Relaxed structures from a DFT study of AlI3 adsorbed on Al-terminated Al3Ta(110) precovered with 3.6 N(CH3)2 per nm²

They can include metastable forms and reference structures, such as a clean host or a free molecule. Learned potentials proposed many of the starting structures, and made any amorphous part.

A slab (Al67C10H30I3N5Ta18), relaxed in rev-vdW-DF2 with the first 48 atoms held:
133
Lattice="10.8783 0 0 -2.7196 12.8247 0 0 0 27.5" pbc="T T F"
Al 1.36 2.138 6
Al 4.079 2.138 6
Al 6.799 2.138 6
Al 9.518 2.138 6
Al -1.36 6.412 6
Al 1.36 6.412 6
Al 4.079 6.412 6
Al 6.799 6.412 6
Al -1.36 10.687 6
Al 1.36 10.687 6
Al 4.079 10.687 6
Al 6.799 10.687 6
Al 0 0 7.36
Ta 2.72 0 7.36
Al 5.439 0 7.36
Ta 8.159 0 7.36
Ta 0 4.275 7.36
Al 2.72 4.275 7.36
Ta 5.439 4.275 7.36
Al 8.159 4.275 7.36
Al 0 8.55 7.36
Ta 2.72 8.55 7.36
Al 5.439 8.55 7.36
Ta 8.159 8.55 7.36
Al 1.36 2.138 8.72
Al 4.079 2.138 8.72
Al 6.799 2.138 8.72
Al 9.518 2.138 8.72
Al -1.36 6.412 8.72
Al 1.36 6.412 8.72
Al 4.079 6.412 8.72
Al 6.799 6.412 8.72
Al -1.36 10.687 8.72
Al 1.36 10.687 8.72
Al 4.079 10.687 8.72
Al 6.799 10.687 8.72
Ta 0 0 10.079
Al 2.72 0 10.079
Ta 5.439 0 10.079
Al 8.159 0 10.079
Al 0 4.275 10.079
Ta 2.72 4.275 10.079
Al 5.439 4.275 10.079
Ta 8.159 4.275 10.079
Ta 0 8.55 10.079
Al 2.72 8.55 10.079
Ta 5.439 8.55 10.079
Al 8.159 8.55 10.079
Al 4.07 2.149 11.412
Al 6.816 2.141 11.426
Al -1.354 6.404 11.418
Al 1.358 6.407 11.378
Al 6.796 6.413 11.363
Al -1.357 10.691 11.4
Al 1.365 10.692 11.425
Al 4.065 10.687 11.422
Al 6.787 10.69 11.405
Al 9.528 2.138 11.495
Al 1.357 2.15 11.497
Al 4.087 6.409 11.49
Ta 2.699 8.513 12.714
Ta -0.004 12.809 12.715
Ta 5.431 12.804 12.738
Ta 0.007 4.281 12.758
Ta 5.46 4.273 12.753
Al 5.429 0.005 12.947
Al 8.179 4.249 12.94
Al 2.733 4.29 12.94
Ta 8.157 8.551 12.875
Al 10.869 0.034 12.962
Al 5.391 8.549 13.002
Al 0.014 8.577 13.006
Al 6.761 6.374 13.933
Al 1.364 6.412 13.962
Al 4.095 2.141 14.084
Al 6.744 2.107 14.11
Al -1.305 6.337 14.108
Al 1.371 10.717 14.142
Al 4.059 10.685 14.117
Al 6.734 10.739 14.061
Al -1.311 10.798 14.062
Al 1.386 2.107 14.389
Al 9.411 2.163 14.409
Al 4.079 6.433 14.415
Al 8.329 8.652 15.539
N 2.735 10.699 15.612
N -0.056 1.861 15.749
N 2.953 2.316 15.672
N 7.815 2.373 15.727
H 2.575 8.601 15.711
H 2.632 4.4 15.838
H 7.552 4.473 15.794
H 7.554 12.631 15.909
H 2.846 12.761 16.016
H 3.151 0.257 16.132
H 7.977 0.313 16.218
H 0.087 3.937 16.21
N 4.09 6.485 16.281
C 3.122 3.588 16.386
C 2.726 9.447 16.39
C -0.038 0.565 16.468
C 7.462 3.601 16.451
H 4.189 3.845 16.491
H 6.172 6.17 16.471
H 0.978 0.182 16.597
C 3.225 1.233 16.632
H 2 6.729 16.592
C 2.829 11.81 16.561
C 7.766 1.275 16.706
C -0.011 2.972 16.732
H 6.415 3.549 16.806
I -0.736 10.351 16.846
H 3.685 9.307 16.909
I 6.414 9.849 16.996
H 4.24 1.347 17.053
C 5.266 6.262 17.092
I 9.3 6.63 17.05
H 1.914 9.464 17.133
H 6.77 1.233 17.181
C 2.939 6.588 17.155
H 3.749 11.719 17.163
H 9.95 2.995 17.339
H 8.108 3.758 17.329
H 1.969 11.801 17.253
H 0.834 2.85 17.423
H 2.683 3.527 17.394
H 10.386 0.655 17.466
H 2.518 1.263 17.479
H 8.495 1.44 17.516
H 5.189 5.34 17.709
H 2.81 5.678 17.774
H 5.445 7.101 17.794
H 3.036 7.428 17.872

A slab (Al67C10H30I3N5Ta18), relaxed in rev-vdW-DF2 with the first 48 atoms held:
133
Lattice="10.8783 0 0 -2.7196 12.8247 0 0 0 27.5" pbc="T T F"
Al 1.36 2.138 6
Al 4.079 2.138 6
Al 6.799 2.138 6
Al 9.518 2.138 6
Al -1.36 6.412 6
Al 1.36 6.412 6
Al 4.079 6.412 6
Al 6.799 6.412 6
Al -1.36 10.687 6
Al 1.36 10.687 6
Al 4.079 10.687 6
Al 6.799 10.687 6
Al 0 0 7.36
Ta 2.72 0 7.36
Al 5.439 0 7.36
Ta 8.159 0 7.36
Ta 0 4.275 7.36
Al 2.72 4.275 7.36
Ta 5.439 4.275 7.36
Al 8.159 4.275 7.36
Al 0 8.55 7.36
Ta 2.72 8.55 7.36
Al 5.439 8.55 7.36
Ta 8.159 8.55 7.36
Al 1.36 2.138 8.72
Al 4.079 2.138 8.72
Al 6.799 2.138 8.72
Al 9.518 2.138 8.72
Al -1.36 6.412 8.72
Al 1.36 6.412 8.72
Al 4.079 6.412 8.72
Al 6.799 6.412 8.72
Al -1.36 10.687 8.72
Al 1.36 10.687 8.72
Al 4.079 10.687 8.72
Al 6.799 10.687 8.72
Ta 0 0 10.079
Al 2.72 0 10.079
Ta 5.439 0 10.079
Al 8.159 0 10.079
Al 0 4.275 10.079
Ta 2.72 4.275 10.079
Al 5.439 4.275 10.079
Ta 8.159 4.275 10.079
Ta 0 8.55 10.079
Al 2.72 8.55 10.079
Ta 5.439 8.55 10.079
Al 8.159 8.55 10.079
Al 4.076 2.148 11.413
Al 9.531 2.132 11.412
Al 1.356 6.414 11.368
Al 6.794 6.404 11.381
Al 9.513 6.405 11.413
Al -1.353 10.69 11.398
Al 1.372 10.701 11.423
Al 4.066 10.69 11.428
Al 6.786 10.682 11.409
Al 1.366 2.145 11.493
Al 6.806 2.14 11.475
Al 4.087 6.41 11.498
Ta 0.002 4.285 12.729
Ta 2.694 8.517 12.715
Ta 0.009 12.814 12.717
Ta 5.45 4.256 12.774
Ta 5.44 12.816 12.755
Al 2.721 4.308 12.935
Ta 8.147 8.552 12.866
Al -2.702 12.816 12.923
Al 5.436 0.068 12.951
Al 8.171 4.214 13.037
Al 5.386 8.549 13.014
Al 0.005 8.58 13.002
Al 1.342 6.418 13.947
Al 6.748 6.359 13.966
Al 9.502 2.059 14.086
Al 4.085 2.199 14.111
Al -1.332 6.339 14.091
Al 1.366 10.732 14.121
Al 4.062 10.71 14.125
Al -1.311 10.78 14.065
Al 6.738 10.753 14.078
Al 6.822 2.112 14.341
Al 1.346 2.12 14.359
Al 4.052 6.423 14.431
Al 8.274 8.635 15.53
N 2.712 10.718 15.595
N -0.191 1.94 15.65
N 2.868 2.294 15.658
H 2.559 8.615 15.668
H 2.426 4.353 15.835
H 3.064 0.218 16.029
H -0.131 4.036 15.991
H -2.252 12.768 15.962
H 5.906 4.126 16.146
H 2.849 12.782 16.062
N 6.898 2.279 16.198
N 3.922 6.475 16.292
C 10.67 0.677 16.424
C 2.686 9.455 16.359
H 9.675 0.217 16.465
C -0.456 3.123 16.513
C 2.809 3.532 16.452
H 1.808 6.688 16.451
C 3.066 1.164 16.588
H 6 6.306 16.648
C 2.789 11.812 16.571
H 7.809 0.447 16.679
H 9.35 3.232 16.738
H 3.798 3.823 16.829
C 6.392 3.455 16.868
H 3.63 9.314 16.907
I 6.357 9.905 16.948
I -0.805 10.293 16.864
I 9.058 6.497 16.998
H 4.028 1.272 17.117
C 2.711 6.562 17.08
H 1.853 9.463 17.076
C 7.434 1.355 17.169
C 5.049 6.393 17.196
H 3.681 11.678 17.202
H 1.906 11.798 17.232
H 2.267 1.134 17.345
H 2.136 3.393 17.312
H 7.198 4.024 17.375
H 0.135 0.847 17.457
H 0.09 3.039 17.466
H 5.658 3.184 17.657
H 2.55 5.655 17.696
H 8.259 1.803 17.759
H 5.125 7.298 17.832
H 2.742 7.41 17.793
H 6.661 1.056 17.908
H 4.971 5.526 17.886

A slab (Al67C10H30I3N5Ta18), relaxed in rev-vdW-DF2 with the first 48 atoms held:
133
Lattice="10.8783 0 0 -2.7196 12.8247 0 0 0 27.5" pbc="T T F"
Al 1.36 2.138 6
Al 4.079 2.138 6
Al 6.799 2.138 6
Al 9.518 2.138 6
Al -1.36 6.412 6
Al 1.36 6.412 6
Al 4.079 6.412 6
Al 6.799 6.412 6
Al -1.36 10.687 6
Al 1.36 10.687 6
Al 4.079 10.687 6
Al 6.799 10.687 6
Al 0 0 7.36
Ta 2.72 0 7.36
Al 5.439 0 7.36
Ta 8.159 0 7.36
Ta 0 4.275 7.36
Al 2.72 4.275 7.36
Ta 5.439 4.275 7.36
Al 8.159 4.275 7.36
Al 0 8.55 7.36
Ta 2.72 8.55 7.36
Al 5.439 8.55 7.36
Ta 8.159 8.55 7.36
Al 1.36 2.138 8.72
Al 4.079 2.138 8.72
Al 6.799 2.138 8.72
Al 9.518 2.138 8.72
Al -1.36 6.412 8.72
Al 1.36 6.412 8.72
Al 4.079 6.412 8.72
Al 6.799 6.412 8.72
Al -1.36 10.687 8.72
Al 1.36 10.687 8.72
Al 4.079 10.687 8.72
Al 6.799 10.687 8.72
Ta 0 0 10.079
Al 2.72 0 10.079
Ta 5.439 0 10.079
Al 8.159 0 10.079
Al 0 4.275 10.079
Ta 2.72 4.275 10.079
Al 5.439 4.275 10.079
Ta 8.159 4.275 10.079
Ta 0 8.55 10.079
Al 2.72 8.55 10.079
Ta 5.439 8.55 10.079
Al 8.159 8.55 10.079
Al 1.372 2.142 11.428
Al 4.069 2.143 11.43
Al 6.798 2.143 11.402
Al 9.519 2.144 11.403
Al -1.353 6.422 11.439
Al 1.351 6.423 11.443
Al 4.088 6.418 11.44
Al 6.795 6.42 11.437
Al -1.365 10.699 11.442
Al 1.369 10.693 11.446
Al 4.072 10.692 11.436
Al 6.804 10.696 11.432
Ta 0.001 4.246 12.734
Ta 5.441 4.244 12.734
Ta 8.158 8.549 12.729
Ta 0.003 12.808 12.728
Ta 2.722 8.519 12.753
Ta 5.439 12.809 12.771
Al 0.009 0.01 12.914
Al 5.432 0.004 12.923
Al 2.72 4.297 12.942
Al -0.001 8.586 12.973
Al 5.441 8.565 12.957
Al 8.161 4.3 13.052
Al 6.805 2.143 14.026
Al 9.517 2.145 14.024
Al 1.376 2.14 14.14
Al 4.065 2.141 14.143
Al -1.371 6.463 14.141
Al 6.813 6.459 14.14
Al 6.81 10.708 14.148
Al 1.332 6.414 14.176
Al 4.102 6.412 14.171
Al -1.374 10.741 14.178
Al 1.375 10.74 14.184
Al 4.067 10.702 14.154
N 2.716 2.3 15.655
N -0.049 6.513 15.663
N 5.485 6.499 15.661
N 2.765 10.893 15.679
N 8.114 10.91 15.671
H 5.524 0.19 15.832
H 10.81 0.207 15.814
H -0.161 4.406 15.933
H 2.698 4.419 15.859
H 5.583 4.39 15.92
H 2.726 0.208 16.035
H 0.027 8.617 15.952
H 5.413 8.599 15.962
H 2.708 8.812 16.08
H 8.159 8.833 16.083
C 2.706 3.514 16.487
C -0.219 5.327 16.53
C 5.641 5.309 16.521
C -0.028 7.691 16.545
C 2.895 12.126 16.474
C 7.987 12.147 16.458
C 2.726 1.156 16.592
C 5.462 7.671 16.551
C 2.745 9.764 16.629
C 8.125 9.788 16.627
H 6.997 12.195 16.948
H 6.626 5.34 17.026
H 9.677 5.359 17.035
H 3.881 12.165 16.972
H 1.813 3.524 17.135
H 3.592 3.538 17.14
H 1.837 1.195 17.247
H 3.618 1.204 17.24
H 0.845 7.649 17.22
H 4.585 7.626 17.221
H -0.936 7.72 17.17
H 6.366 7.693 17.182
H -2.118 12.185 17.244
I 8.181 2.315 17.297
H 0.558 5.308 17.315
H 4.859 5.292 17.302
H 1.866 9.836 17.294
H 3.648 9.781 17.265
H 7.221 9.814 17.262
H -1.874 9.859 17.294
H 2.115 12.169 17.253
Al 7.282 3.494 19.35
I 4.979 2.884 20.133
I 8.248 5.697 20.065

A slab (Al66C10H30N5Ta18), relaxed in rev-vdW-DF2 with the first 48 atoms held:
129
Lattice="10.8783 0 0 -2.7196 12.8247 0 0 0 27.5" pbc="T T F"
Al 1.36 2.138 6
Al 4.079 2.138 6
Al 6.799 2.138 6
Al 9.518 2.138 6
Al -1.36 6.412 6
Al 1.36 6.412 6
Al 4.079 6.412 6
Al 6.799 6.412 6
Al -1.36 10.687 6
Al 1.36 10.687 6
Al 4.079 10.687 6
Al 6.799 10.687 6
Al 0 0 7.36
Ta 2.72 0 7.36
Al 5.439 0 7.36
Ta 8.159 0 7.36
Ta 0 4.275 7.36
Al 2.72 4.275 7.36
Ta 5.439 4.275 7.36
Al 8.159 4.275 7.36
Al 0 8.55 7.36
Ta 2.72 8.55 7.36
Al 5.439 8.55 7.36
Ta 8.159 8.55 7.36
Al 1.36 2.138 8.72
Al 4.079 2.138 8.72
Al 6.799 2.138 8.72
Al 9.518 2.138 8.72
Al -1.36 6.412 8.72
Al 1.36 6.412 8.72
Al 4.079 6.412 8.72
Al 6.799 6.412 8.72
Al -1.36 10.687 8.72
Al 1.36 10.687 8.72
Al 4.079 10.687 8.72
Al 6.799 10.687 8.72
Ta 0 0 10.079
Al 2.72 0 10.079
Ta 5.439 0 10.079
Al 8.159 0 10.079
Al 0 4.275 10.079
Ta 2.72 4.275 10.079
Al 5.439 4.275 10.079
Ta 8.159 4.275 10.079
Ta 0 8.55 10.079
Al 2.72 8.55 10.079
Ta 5.439 8.55 10.079
Al 8.159 8.55 10.079
Al 4.068 2.149 11.423
Al 6.817 2.142 11.43
Al -1.356 6.404 11.409
Al 1.361 6.41 11.389
Al 6.799 6.41 11.364
Al -1.359 10.694 11.409
Al 1.365 10.693 11.432
Al 4.066 10.691 11.434
Al 6.788 10.691 11.412
Al 1.361 2.149 11.495
Al 9.528 2.137 11.49
Al 4.089 6.412 11.484
Ta 5.462 4.281 12.745
Ta 2.703 8.515 12.725
Ta -0.008 12.819 12.744
Ta 0.005 4.268 12.782
Ta 8.153 8.543 12.796
Ta 5.438 12.82 12.762
Al -0.004 0.018 12.941
Al 2.735 4.303 12.942
Al 8.18 4.255 12.898
Al 5.435 0.021 12.957
Al 5.403 8.527 13.022
Al 0.007 8.569 12.999
Al 6.809 6.38 13.942
Al -1.339 6.402 14.039
Al 1.353 6.419 13.991
Al -1.355 10.708 14.041
Al 6.78 10.701 14.042
Al 4.107 2.16 14.109
Al 6.772 2.181 14.124
Al 1.347 10.711 14.132
Al 4.071 10.686 14.135
Al 1.391 2.108 14.39
Al 9.459 2.157 14.404
Al 4.106 6.436 14.395
N 2.707 10.742 15.614
N 2.956 2.354 15.695
N 7.895 2.5 15.726
N -0.024 1.745 15.774
H 2.73 4.45 15.825
H 8.008 4.624 15.77
H 2.661 8.637 15.774
H 2.766 12.82 15.977
H 3.053 0.288 16.148
H 7.237 12.646 16.116
H 7.829 0.45 16.237
H -1.877 12.647 16.209
H 0.057 3.81 16.277
N 4.233 6.603 16.257
H 6.353 6.649 16.309
C -0.054 0.416 16.444
C 3.144 3.622 16.412
C 7.67 3.791 16.402
C 2.684 9.515 16.428
C 2.765 11.877 16.538
H 4.215 3.837 16.582
H 6.596 3.941 16.618
C 3.121 1.258 16.663
C 7.721 1.43 16.723
H 2.16 6.592 16.69
C -0.002 2.832 16.784
C 5.477 6.702 16.982
H 1.796 9.503 17.087
H 3.59 9.458 17.059
H 4.104 1.333 17.162
H 6.717 1.49 17.185
C 3.139 6.601 17.202
H 3.68 11.823 17.154
H 1.899 11.863 17.222
H 9.972 2.818 17.407
H 2.636 3.599 17.388
H 8.221 3.843 17.357
H -0.112 0.533 17.537
H 2.351 1.3 17.452
H 8.46 1.509 17.538
H 0.86 2.732 17.457
H 5.565 7.666 17.53
H 5.595 5.891 17.737
H 3.169 5.715 17.871
H 3.163 7.484 17.873
